bare Rh(111) versus amorphous SiO2 with 4.1 OH per nm², initial uptake of tricarbonyl(trimethylenemethane)ruthenium with no inhibitor, precursor at 10 Pa by transition-state theory on r²SCAN+rVV10 (no better than guessing on published processes) (remark: this method missed its lab check on sticking probabilities; first steps on ideal surfaces, not a film's selectivity; one patch of a glass that a learned potential made; the limits are for a further step that takes 1 s or no time; the reference surface relaxed to a lower form; the slab has a lower form; this approach missed its lab check on selectivity; uptake on Rh(111) may be too high) => lower bound on log10 of the ratio of uptake rates, Rh(111) to SiO2, at 250 °C 7.3, lower bound on log10 of the ratio of uptake rates, Rh(111) to SiO2, at 350 °C 7.0, upper bound on log10 of the uptake-rate ratio, Rh(111) to SiO2, at 250 °C 8.8, upper bound on log10 of the uptake-rate ratio, Rh(111) to SiO2, at 350 °C 10.3